* amorphous InGaZnO₄ quenched at 3 K/ps, In atom (bonded to 6 O at 2.12 to 2.27 Å), defect-free, quenched sample 3: r2SCAN with semicore states (remark: such values missed their lab check, which had only other elements; a learned potential made the glass) quadrupole coupling C_Q of ¹¹⁵In 137 MHz